Calculated properties

orthorhombic CN₄Sr₄ [No. 62] by r²SCAN => mean Bader charge (Sr) 1.42 e, mean Bader charge (C) 1.56 e, mean Bader charge (N) -1.81 e
hexagonal Ag₄Mg₆Sr [No. 187] by r²SCAN => mean Bader charge (Sr) 1.36 e, mean Bader charge (Mg) 1.36 e, mean Bader charge (Ag) -2.39 e
Ag3Zn3Ga [P-1] by r²SCAN => mean Bader charge (Ag) -0.11 e, mean Bader charge (Zn) 0.10 e, mean Bader charge (Ga) 0.03 e
Ba2RuPdGa6 [R-3m] by r²SCAN => mean Bader charge (Ba) 1.21 e, mean Bader charge (Ru) -0.94 e, mean Bader charge (Pd) -0.99 e, mean Bader charge (Ga) -0.08 e
TlCdAsCl6 [P312] by r²SCAN+rVV10 => mean Bader charge (Tl) 0.79 e, mean Bader charge (Cd) 1.23 e, mean Bader charge (As) 1.37 e, mean Bader charge (Cl) -0.57 e
Sc4ZrIn3 [I4/mmm] by r²SCAN => mean Bader charge (Sc) 1.24 e, mean Bader charge (Zr) -0.45 e, mean Bader charge (In) -1.50 e
β-Mn-type Ag₂Pd₃S by r²SCAN => mean Bader charge (Pd) 0.05 e, mean Bader charge (Ag) 0.13 e, mean Bader charge (S) -0.43 e
AgPSe [Pnma] by r²SCAN => mean Bader charge (Ag) 0.31 e, mean Bader charge (P) 0.13 e, mean Bader charge (Se) -0.44 e